Na4CuAu [I422]
functional: r²SCAN
volume per atom: 24.1 Å³ per atom